Simulation summary

surface obtained by adding 2.2 F atoms per nm² to bare Al(110), recoil ejection of AlF from the surface, outward momentum normal to the surface imparted to the entire AlF moiety, attached via 7 Al–Al bonds with its Al lying 1.67 Å beneath the topmost atom, 0.90 nm² simulation cell, 0 K | r²SCAN molecular dynamics (remark: not checked against measurements) | estimated asymptotic outward kinetic energy of AlF for an initial recoil energy of 2.483 eV 0.01 eV | estimated asymptotic outward kinetic energy of AlF for an initial recoil energy of 2.62 eV 0.14 eV | estimated asymptotic outward kinetic energy of AlF for an initial recoil energy of 3.468 eV 1.03 eV